Task: estimate the HSE06 result for ordered Mg<sub>0.5</sub>Cd<sub>0.5</sub>Te (space group No. 38) (+3% uniaxial strain along [010], other dimensions held).
Answer: nearest-neighbor distance averaged over all atoms 2.829 Å, min. Te–1NN distance 2.818 Å and longest Te bond length in the first coordination shell 2.951 Å

Q: What does rev-vdW-DF2 give for TiVPtS6 (space group Cm)?
A: The maximum local spin moment is 0.912 μB.

Task: estimate the rigid-ion Morse (force field) result for BaSr<sub>2</sub>Ti<sub>3</sub>O<sub>9</sub> (space group No. 164) (+0.8% biaxial strain in the (0001) plane).
Answer: mean atomic volume 12.5 Å^3/atom

Q: What does PBEsol give for PbZn<sub>2</sub>Se<sub>2</sub>Te (space group No. 156) (remark: doubtful: the gap is so narrow that the bands may be inverted)?
A: The electron effective mass m* is 0.62 m0.

Q: What does r²SCAN give for Zr<sub>4</sub>SiN<sub>5</sub> (space group No. 166) (at 6 GPa)?
A: The lattice parameter a is 3.080 Å, the lattice parameter c is 40.15 Å, the crystal density is 6.995 g/cc, the nearest-neighbor distance averaged over all atoms is 2.165 Å, the min. N–1NN distance is 2.026 Å and the longest N bond length in the first coordination shell is 2.253 Å.

Q: What does PET-OMAD-S (machine-learned potential) give for Na<sub>2</sub>LiWO<sub>3</sub>H<sub>3</sub> (space group No. 146) (remark: without LO-TO splitting)?
A: The highest-frequency Γ mode without LO–TO splitting is 1617 cm-1.

Q: What does PET-OMat-S (machine-learned potential) give for Si6S5 (space group C2/m) (remark: without LO-TO splitting)?
A: The highest-frequency Γ mode without LO–TO splitting is 481 cm-1.

Task: estimate the PBEsol result for PbGe<sub>3</sub>O<sub>8</sub> (space group No. 12) (-1.6% uniaxial strain along [010]).
Answer: electron effective mass m* 0.17 m0

Q: What does PBEsol+SOC give for UBC (space group No. 63)?
A: The average DOS within approximately ±0.2 eV of the Fermi level is 1.362 states/eV per atom.

Q: What does SevenNet-l3i5+D3(BJ) (machine-learned potential) give for ordered TlAlSe<sub>1.5</sub>Te<sub>0.5</sub> (space group No. 6)?
A: The bulk modulus K is 22 GPa.

Q: What does AM05 give for SrMg<sub>2</sub>P<sub>2</sub>O<sub>8</sub> (space group No. 147)?
A: The heat of formation is -2.73 eV atom⁻¹.

Task: estimate the rev-vdW-DF2 result for CdGeIn<sub>2</sub>O<sub>5</sub> (space group No. 156) (on the lattice of CdGeGa2O5) (remark: doubtful).
Answer: hole effective mass m<sub>h</sub>* harmonically averaged over directions 1.282 m0

Q: What does r²SCAN give for Nb2Co2GeSi (space group Pmc21)?
A: The mean atomic volume is 13.5 Å^3/atom.

Q: What does r²SCAN+D3(BJ) give for Hf<sub>3</sub>VTe<sub>8</sub> (space group No. 166) (remark: doubtful)?
A: The magnetization M is 0.14 Bohr magnetons per atom.

Q: What does r²SCAN give for Rb<sub>2</sub>ReCl<sub>6</sub> (space group No. 225) (on the lattice of K2ReCl6)?
A: The nearest-neighbor distance averaged over all atoms is 2.612 Å and the average Rb-site bond length (12 nearest neighbors) is 3.483 Å.

Q: What does r²SCAN give for MnNiZn2 (space group I4/mmm) (at 3 GPa)?
A: The mean atomic volume is 12.4 Å^3/atom.

Q: What does PET-OMat-S (machine-learned potential) give for perovskite YCrO<sub>3</sub> (+1.6% uniaxial strain along [100]) (remark: not the ground state)?
A: The mean atomic volume is 11.4 Å^3/atom.

Task: estimate the HSE06 result for ordered PbS<sub>0.2</sub>Te<sub>0.8</sub> (space group No. 166) (remark: doubtful).
Answer: electron effective mass m* 0.15 m0

Q: What does rMS-RPBEl give for TiPtGe (space group No. 129)?
A: The average DOS within approximately ±0.2 eV of the Fermi level is 0.278 states/eV per atom.

Q: What does vdW-DF3-opt1 give for Cs<sub>2</sub>RbAsF<sub>6</sub> (space group No. 225)?
A: The computed E<sub>g</sub> (direct) is 4.585 eV.

Task: estimate the PBEsol result for La4In5O13 (space group Pbam).
Answer: heat of formation -2.39 eV atom⁻¹

Q: What does SevenNet-l3i5+D3(BJ) (machine-learned potential) give for H<sub>2</sub>InCl<sub>5</sub> (space group No. 1)?
A: The G<sub>VRH</sub> is 3.52 GPa, the Hill-averaged Young's modulus is 8.86 GPa and the Poisson's ratio (Hill) is 0.257.

Task: estimate the MACE-MPA-0 (machine-learned potential) result for In5GaP5Sb (space group Pmm2).
Answer: heat of formation -0.21 eV atom⁻¹

Task: estimate the HSE06 result for ordered EuMg<sub>0.5</sub>Zn<sub>0.5</sub>Al<sub>3</sub> (space group No. 21).
Answer: computed energy gap 0.00 eV